Computed values

Q: What does r2SCAN+SOC give for a substitutional aluminum impurity at the gallium site (site 1 of 3) in Ba2Pd3Ga4Sn (space group C222, #21) (1 in 12)?
A: The density of states N(E) averaged over approximately E_F ± 0.4 eV is 0.513 states/eV per atom.